DFT results

With r²SCAN+rVV10, we obtain for a rearranged form of bare monoclinic ZrO2(001), after adsorbing 5.6 HF per nm² (1.07 nm² cell) (remark: a rebuilt layer, which a real surface needn't reach; from a provisional projection) a mean H-O ICOHP (added H bonded to 1 O) of -9.19 eV and a mean H-O bond order ICOBI (added H bonded to 1 O) of 0.75. Calculations on the aqueous cleavage of the Mo-O bond of MoO2(OH)-OMoO2OH (a cluster model of MoO3) by Cl⁻ (3 further explicit waters, etchant at 1 mol/L, a path on which the metal first binds the new group) with ωB97M-V/SMD//B3LYP-D4 (remark: this method missed its lab check; includes the metal's uptake of water; the metal may hold too few waters; forms with a further bridge, which can be much lower, were left out) yield an electronic energy of the reactant complex relative to the separated reactants of -92.6 kJ/mol, an electronic energy of the first transition state relative to the separated reactants (Mo-Cl forms) of -74.4 kJ/mol, an electronic energy of the intermediate relative to the separated reactants (with the bond whole and a new group other than water on the metal) of -95.5 kJ/mol and an electronic energy of the product complex relative to the separated reactants of -76.6 kJ/mol. With r2SCAN, we obtain for BaSnO3 [Pm-3m] (cubic perovskite structure, in tension along [100], other stresses relaxed) a lowest phonon frequency (over a small supercell's wavevectors without the translations, negative if imaginary, at 5% tensile strain) of -0.26 THz. Calculations on the reaction Mo((CH3)3CN)2(N(CH3)2)2* → Mo((CH3)3CN)2(N(CH3)2)* + N(CH3)2* on Si-terminated Mo5Si3(110) with optB88-vdW//rev-vdW-DF2 (remark: the same calculation in rev-vdW-DF2 missed its lab check; the barrier may be far too high, as the top wasn't joined to the reactant; no saddle, as the path falls straight to the products) yield an energy of the proposed path's top above the adsorbed reactant of 0.41 eV and an energy of the proposed path's top relative to the gas-phase reactant of -2.03 eV. Calculations on the aqueous conversion of [Pt(C2H4NO2)(OH)(H2O)] (square planar, singlet, ligand bound by 1 amine N and 1 carboxyl O) to [Pt(C2H4NO2)(OH)(H2O)2] (square planar, singlet, ligand bound by 1 amine N) (balanced by liquid water; ligand, in any protonation state: glycinate) with ωB97M-V/SMD//B3LYP-D4 with no outer waters (remark: not checked against measurements) yield a standard Gibbs energy change at 25 °C of 37.6 kJ/mol. Calculations on aluminum-site osmium in α-Al2O3 (charge -2, spin 1/2, about C1 symmetry, nucleus: Os with 6 O at 2.08 to 2.39 Å, part of the defect and with the most spin) with r²SCAN on HSE06 geometries (remark: transition-metal guests' couplings missed their lab check; this charge is never the stable one; the orbital term is left out, and may be large; the isotropic part lacks core polarization; in a test radical the isotropic part was over 25% off the all-electron value) yield an axial ¹⁸⁹Os hyperfine coupling b (A∥ = a + 2b) of 43.9 MHz. Calculations on the transition state in the aqueous cleavage of the Ge-H bond of GeH(SiH3)2-H (a cluster model of SiGe) by water (helped by NH3) (3 further explicit waters, etchant at 1 mol/L, direct path with no adduct; at this point: Ge-O forms, Ge-H breaks and H transfer) with ωB97M-V/SMD//B3LYP-D4 yield a Ge-H Wiberg bond order (bond to the leaving group) of 0.26, an intrinsic atomic orbital charge on the central Ge of 0.36 e, an intrinsic atomic orbital charge on the leaving H of -0.30 e and a Ge-O Wiberg bond order (forming bond) of 0.51. With r2SCAN, we obtain for the F-43m GaSb host with germanium incorporated at 3.12% of the antimony lattice positions (5.5×10²⁰ cm⁻³) (charge-neutral periodic doping, cell fixed to the undoped r2SCAN+rVV10 lattice, dopant site symmetry -43m) (remark: not checked against measurements) a mean nearest-neighbor distance of Ge of 2.458 Å, a displacement of Ge from the lattice site of 0.00 Å and a mean nearest-neighbor distance of the replaced atom in the undoped host of 2.643 Å.